Computed values

Li2SrGa2 (space group I4/mmm), +1% biaxial strain in the (001) plane | PET-OMat-S (machine-learned potential) | lowest ω_opt(Γ) (< 0 if imaginary): 70.57 1/cm
BaSi2 (space group P6/mmm), at 1 GPa | RPBE | lowest ω_opt(Γ) (< 0 if imaginary): -27.52 1/cm
MgSnN2 (space group R3m), +3% uniaxial strain along [0001] | SevenNet-0+D3(BJ) (machine-learned potential) | lowest ω_opt(Γ) (< 0 if imaginary): 127.8 1/cm
Nb2SSe3 (space group P3m1) | GFN1-xTB (tight binding) | lowest ω_opt(Γ) (< 0 if imaginary): -38.17 1/cm
HgZnS2 (space group P3m1) | revPBE | lowest ω_opt(Γ) (< 0 if imaginary): 43.07 1/cm
indium(II) sulfide (InS), isolated sheet | PET-OMat-S (machine-learned potential) | lowest ω_opt(Γ) (< 0 if imaginary): 35.58 1/cm
marcasite-type ruthenium diantimonide (space group Pnnm, orthorhombic), +1.2% (001) biaxial strain | vdW-DF-C09 | lowest ω_opt(Γ) (< 0 if imaginary): 87.68 1/cm
Al5As5In2Sb2 (space group Cm, monoclinic), lattice parameters set to Ga2Al5As5Sb2 values | DFT-PBEsol | lowest ω_opt(Γ) (< 0 if imaginary): 13.14 1/cm
CuS2Zn (space group C2/m, monoclinic) | PW91 | lowest ω_opt(Γ) (< 0 if imaginary): 65.54 1/cm
BaO6PbZr2 (space group I-42m, tetragonal) | MACE-MPA-0 (machine-learned potential) | lowest ω_opt(Γ) (< 0 if imaginary): -67.89 1/cm
hcp metallic silver | DFT-PBE | lowest ω_opt(Γ) (< 0 if imaginary): 61.75 1/cm
ordered ZnS0.5Se0.5 (space group P-4m2, tetragonal), +1% (001) biaxial strain | DFT-PBE | lowest ω_opt(Γ) (< 0 if imaginary): 82.45 1/cm
GeO8SiSn2 (space group Cmm2, orthorhombic), -1.5% (010) biaxial strain | MACE-MPA-0 (machine-learned potential) | lowest ω_opt(Γ) (< 0 if imaginary): 134.9 1/cm
YSc (space group P-6m2), -2.4% biaxial strain in the (0001) plane | DFT-PBEsol | lowest ω_opt(Γ) (< 0 if imaginary): 106.0 1/cm
zincblende copper monochloride (space group F-43m, cubic), -1% uniaxial strain parallel to [001] | PBE+D4 | lowest ω_opt(Γ) (< 0 if imaginary): 136.3 1/cm
hcp elemental rhodium (space group P63/mmc, hexagonal) | PET-MAD-S 1.6 (machine-learned potential) | lowest ω_opt(Γ) (< 0 if imaginary): 133.2 1/cm